## Pt2Pd3Cu (P4/mmm, #123), (101) facet, film 10.7 angstroms in thickness
HSE12s results
remark: doubtful: it includes the strain energy of another functional's geometry
surface energy: 1.5 J m-2

## Ni3Cu7 (C2/m, #12), (010) facet, film 5.3 angstroms in thickness
r²SCAN+rVV10 results
remark: doubtful: it includes the strain energy of another functional's geometry
surface energy: 2.4 J m-2

## clinopyroxene LiFeSi2O6 (C2/c, #15), (110) facet, film 12.6 angstroms in thickness
SevenNet-0 (machine-learned potential) results
remark: not the ground state
surface energy: 0.6 J m-2

## rutile VO2, (110) facet, film 12.8 angstroms in thickness
PBEsol results
surface energy: 0.4 J m-2

## Fe8Co (I4/mmm, #139), (100) facet, film 8.4 angstroms in thickness
r2SCAN results
surface energy: 2.5 J m-2

## NaICl2 (P63/mmc), (10-10) surface, 15.2 Å film
PBEsol results
surface energy: 0.1 J m-2

## InAl3N4 (R3m, #160), (11-20) facet, film 8.0 angstroms in thickness
SevenNet-0 (machine-learned potential) results
surface energy: 1.5 J m-2

## YNi4Sb2 (P4_2/mnm, #136), (100) facet, film 3.7 angstroms in thickness
HSE06 results
remark: doubtful: it includes the strain energy of another functional's geometry
surface energy: 1.4 J m-2

## NaLaSe2 (R-3m), (11-20) surface, 13.0 Å film
LDA results
remark: doubtful: it includes the strain energy of another functional's geometry
surface energy: 0.8 J m-2

## PtGeSb (P2_1/c, #14), (001) facet, film 11.7 angstroms in thickness
HSEsol results
remark: doubtful: it includes the strain energy of another functional's geometry
surface energy: 1.1 J m-2

## Pt3Cu2 (P-3m1, #164), (10-10) facet, film 4.7 angstroms in thickness
r²SCAN+SOC results
remark: doubtful: it includes the strain energy of another functional's geometry
surface energy: 2.1 J m-2

## CsRbPtC2 (P3m1), (11-20) surface, 5.5 Å film
LDA results
remark: doubtful: it includes the strain energy of another functional's geometry
surface energy: 0.2 J m-2

## Sc4FeAl3 (P4/mmm, #123), (110) facet, film 11.3 angstroms in thickness
PBEsol results
surface energy: 1.7 J m-2

## Rh4PtGa5 (P4/mmm, #123), (101) facet, film 8.6 angstroms in thickness
optB88-vdW results
remark: doubtful: it includes the strain energy of another functional's geometry
surface energy: 1.9 J m-2

## V11Co (Immm), (001) surface, 6.1 Å film
MEAM (force field) results
surface energy: 2.6 J m-2

## Sr2PtZn (P21/m), (100) surface, 11.5 Å film
PBEsol results
surface energy: 0.6 J m-2